First-principles data

| compound | space group | case | method | remark | result |
|---|---|---|---|---|---|
| InZnAgMn | P4mm | -1.5% axial strain in the [110] direction | PBEsol | doubtful: it relaxed to a cell whose proportions differ from the given one's by over 8% | frequency of the lowest Γ-point optical mode (negative values denote imaginary frequencies) 74.32 1/cm |
| Cu2YMg | P4/mmm | at the lattice parameters of MgScCu2 | PBEsol | - | basal-plane ρλ 10.61 10⁻¹⁶ Ω m²; product of resistivity and electron mean free path along the c direction 8.704 10⁻¹⁶ Ω m² |